formula	symmetry	case	method	result	expt.
zinc diarsenide (ZnAs$_{2}$)	P2$_{1}$/c	wavelength: 850, thickness: 600, diameter: 5, bias: 1.2, gap: HSE06, bands: hse06	HSE06, with r2SCAN's spin-orbit correction	calculated band gap energy E$_{g}$ of the photodiode material 0.90 eV	-
W$_{2}$OsTe$_{4}$	P$\bar{1}$	temperature: 600, bands: hse06, carriers: holes, doping: 19	perturbation theory (r2SCAN)	ε$_{∞}$ used in AMSET 15.4	-
SnBeCu$_{2}$Te$_{4}$	I$\bar{4}$	-	r2SCAN+rVV10	κ$_{ph}$,a (300 K, r2SCAN BTE) 9.84 W/m-K; κ$_{L}$ along b at 300 K (r2SCAN, phonon BTE) 9.84 W/m-K; r2SCAN BTE lattice thermal conductivity along c at 300 K 8.39 W/m-K; thermal-conductivity-weighted median phonon mean free path at 300 K from r2SCAN BTE calculations 131.3 nm; directionally averaged lattice thermal conductivity κ$_{l}$ at 300 K for a monoisotopic composition (Peierls–Boltzmann equation, r2SCAN) 9.61 W/m-K; 4ph scattering rate Γ$_{4ph}$ normalised by the total rate for heat-carrying modes at 300 K (BTE with r2SCAN force constants) 13.8 %	-
magnesium telluromolybdate (MgMoTeO$_{6}$)	P2$_{1}$2$_{1}$2	-	r2SCAN+rVV10	shear elastic modulus 37 GPa; Young's modulus E 94 GPa	-
lithium triniobate (LiNb$_{3}$O$_{8}$)	P2$_{1}$/c	-	r2SCANh	static dielectric constant ε$_{0}$ 33.6	static permittivity = 34 (ceramic, at microwave frequency)
ordered Sn$_{0.125}$Ge$_{0.5}$Si$_{0.375}$	I$\bar{4}$2m	temperature: 300	DFT-r2SCAN	lattice thermal conductivity along the most conductive direction at 300 K (BTE, r2SCAN) 40.86 W/m-K; directionally averaged lattice thermal conductivity κ$_{l}$ at 300 K for a monoisotopic composition (Peierls–Boltzmann equation, r2SCAN) 46.42 W/m-K; 4ph scattering rate Γ$_{4ph}$ normalised by the total rate for heat-carrying modes at 300 K (BTE with r2SCAN force constants) 8.0 %; thermal-conductivity-weighted median phonon mean free path at 300 K from r2SCAN BTE calculations 485.5 nm; κ$_{ph}$,a (300 K, r2SCAN BTE) 40.86 W/m-K; κ$_{L}$ along b at 300 K (r2SCAN, phonon BTE) 40.86 W/m-K	-
orthorhombic lanthanum chromite	-	-	DFT-r2SCAN	calculated density 6.76 g cm⁻³; E$_{compound}$ − E$_{competing}$ phases -128 meV/atom; atomization energy per atom 6.37 eV per atom	density = 6.7 g/cm³
Bi$_{3}$Pb$_{4}$ (11$\bar{2}$1)	P6$_{3}$/m	-	r2SCAN+rVV10	surface energy 0.47 J/m2	-
Al2SiO4F2	P42/mnm	-	DFT-HSE06	calculated direct gap E$_{g}$^dir 7.78 eV	-
W$_{3}$Nb$_{3}$HfLuO$_{20}$	Cmm2	-	r2SCAN+rVV10	enthalpy of formation -2.75 eV per atom	-
Re$_{2}$C (10$\bar{1}$3)	P6$_{3}$/mmc	-	DFT-r2SCAN	surface energy 3.96 J/m2	-
Ge$_{3}$AsP (10$\bar{1}$)	C2/m	-	DFT-r2SCAN	surface energy 0.70 J/m2	-
LaNa$_{3}$B$_{2}$S$_{6}$	P2$_{1}$/c	-	DFT-HSE06	atomic volume 23.0 Å³/atom	-
W$_{4}$Ti$_{3}$C$_{7}$	R$\bar{3}$m	spin-orbit: if heavy	the bands' velocities (r2SCAN, with PBEsol's spin-orbit correction)	plasma frequency ω$_{p}$ (r²SCAN, with any spin-orbit correction) 1.98 eV	-
AmCuO$_{2}$	P6$_{3}$/mmc	-	r2SCAN+U	shear elastic modulus 28 GPa; Young's modulus E 78 GPa	-
sillenite-type TiBi$_{12}$O$_{20}$	-	-	r2SCAN with independent particles and HSE06's gap, at long wavelengths	static birefringence Δn (IPA) 0.000; n(0) (IPA) 2.31	refractive index = 2.5619 (γ, bcc sillenite)